* cubic CaSi₂ in P4₃32, no. 212, neutral vacant Ca site, 24-atom cell: HSEsol (remark: doubtful) net spin moment of the cell 0.000 μB
* monoclinic BaSrTi₂O₆ in Cm, no. 8, neutral vacant Ti site (site 1 of 2), 30-atom cell: PBEsol net spin moment of the cell 4 μB, largest spin moment on one atom 0.744 μB
* rhombohedral Sn₄S₇Se in R3m, no. 160, As dopant on a S site (site 2 of 3), 14.3% As: HSE06 (remark: doubtful: the k-mesh, or the interpolation on it, may be too coarse) net spin moment of the cell 1 μB, largest spin moment on one atom 0.287 μB
* wurtzite AlN in P63mc, Ge substituting for Al, 1 in 24: vdW-DF-cx net spin moment of the cell 0.926 μB, largest spin moment on one atom 0.223 μB
* monoclinic MgZnCl₄ in C2/m, no. 12, Bi dopant on a Mg site, under +1.6% of biaxial strain in the (100) plane ({0001} on the underlying hexagonal axes), 1 in 6: r2SCAN+rVV10 net spin moment of the cell 1 μB, largest spin moment on one atom 0.301 μB
* InGaN2 in P3m1, neutral In vacancy, 36-atom cell: PBE net spin moment of the cell 3 μB, largest spin moment on one atom 0.730 μB
* CaCl2-type GeO2 in Pnnm, N substituting for O, under -1% of biaxial strain in the (100) plane, 1 in 16: PBEsol+D3(BJ) net spin moment of the cell 0.999 μB, largest spin moment on one atom 0.557 μB
* monoclinic Si₅GeN₈ in Pm, no. 6, C dopant on a N site (site 3 of 8), 1 in 16: RPBE+D3 net spin moment of the cell 0.999 μB, largest spin moment on one atom 0.370 μB
* SnSi5C6 in P3m1, neutral Si vacancy (site 5 of 5), 36-atom cell: vdW-DF (remark: doubtful: the moment doesn't fit the electron count, so bands are partly filled on this k-mesh) net spin moment of the cell 1.122 μB, largest spin moment on one atom 0.430 μB
* cubic SrTiO₃, neutral Ti-on-Sr antisite, 40-atom cell: PBE (remark: doubtful) net spin moment of the cell 1.978 μB
* orthorhombic CsNbWO₆ in Imma, no. 74, neutral vacant Cs site, 36-atom cell: PBEsol net spin moment of the cell 0.995 μB, largest spin moment on one atom 0.131 μB
* tetragonal Hf₂GeSiO₈ in I4̄, no. 82, Ta dopant on a Hf site (site 1 of 2), 1 in 4: LAK net spin moment of the cell 1 μB, largest spin moment on one atom 0.753 μB
* rhombohedral YAlO₃ in R32, no. 155, Ti dopant on an Y site, 25% Ti: r²SCAN net spin moment of the cell 0.999 μB, largest spin moment on one atom 0.806 μB
* hexagonal graphite (C), O substitutional (site 1 of 2), 1 in 36: rev-vdW-DF2 (remark: doubtful) net spin moment of the cell 0.186 μB, largest spin moment on one atom 0.018 μB
* orthorhombic ZrTi₃O₈ in Cmmm, no. 65, neutral vacant Ti site (site 2 of 2), 24-atom cell: r²SCAN net spin moment of the cell 3.98 μB
* tetragonal Sr₂NiTeO₆ in I4/m, no. 87, Ca dopant on a Sr site, 1 in 10: PBE (remark: not the ground state) net spin moment of the cell 10 μB, largest spin moment on one atom 1.551 μB